With rMS-RPBEl, we obtain for neutral V_Ti in titanium niobium aluminum nitride TiNbAlN (#187) (32-atom cell) a density of electronic states g(E) within roughly 0.4 eV on either side of the Fermi level of 0.431 states/eV per atom.
Calculations on the yttrium zinc germanide YZn2Ge2 (#63) with r²SCAN yield a ΔEf of -0.41 eV atom⁻¹.
Calculations on Al5AsSe4 (#71) with GGA-PBEsol yield a volume of 19.2 Å^3/atom.
With HSE, we obtain for Mg4Rh8AlSi3 (Pm-3m) a volume of 13.2 Å^3/atom.
Calculations on a (010)-oriented surface of cesium magnesium indium arsenide CsMgInAs2 (#12) (8.8 Å film) with r²SCAN yield an E_vac − E_VBM of 3.77 eV.
With r2SCAN+SOC, we obtain for LaZr7Si4 (C2) (middle pair) a density of electronic states g(E) within roughly 0.4 eV on either side of the Fermi level of 0.628 states/eV per atom and a binding energy Eb of the defect pair (negative for attraction) of -0.199 eV.
Calculations on neutral V_Al (site 3 of 3) in indium gallium aluminum arsenide In3GaAl3As7 (#44) (28-atom cell) with optB88-vdW yield a calculated HOMO-LUMO gap of 0.000 eV.
Calculations on Pt2Ni3Al5 intermetallic (#123) with GGA-PBEsol yield a volume of 12.8 Å^3/atom.
Calculations on a (110)-oriented surface of Sr8Ca intermetallic (#139) (17.6 Å film) with GGA-PBEsol yield a WF of 2.55 eV.
With SCAN+rVV10, we obtain for the ordered GaP0.5Sb0.5(11-20) surface (#156) (10.2 Å film) an E_vac − E_VBM of 4.93 eV.
With r²SCAN, we obtain for a neutral Ir-on-Al antisite in Mo3IrPtAl3 (R3) (32-atom cell) a mean radial shift ⟨Δr⟩ of the defect's first neighbours (negative if inward) of 0.009 Å and a maximum host-atom displacement of 0.109 Å.
With TPSS, we obtain for the ordered Ga0.5Al0.5Sb(110) surface (#29) (10.6 Å film) an electron affinity (EA) of 4.07 eV.